Simulation summary

Q: What does BEEF-vdW give for neutral interstitial helium in Mg2Pt5Sb (Pbam, orthorhombic) (32-atom cell, from the pure elements) (remark: doubtful: it includes the strain energy of another functional's geometry)?
A: The defect formation energy is 3.61 eV.

Q: What does r2SCAN give for a neutral C vacancy (next to 5 Ta and 1 Ti) in Ta3TiVC5 (I4mm) (50-atom cell, from the pure elements)?
A: The defect formation energy is 0.69 eV.

Task: estimate the MACE-MPA-0 (machine-learned potential) result for a neutral vacant tantalum site (site 1 of 2) in Ta2MoSe4Te2 (P3m1, trigonal) (36-atom cell, from the pure elements) (remark: doubtful: it includes the strain energy of another functional's geometry).
Answer: defect formation energy 3.71 eV

Task: estimate the PBEsol result for a neutral nitrogen-on-phosphorus antisite (4-fold site) in In2BNP2 (P3m1, trigonal) (24-atom cell, from the pure elements).
Answer: defect formation energy -0.30 eV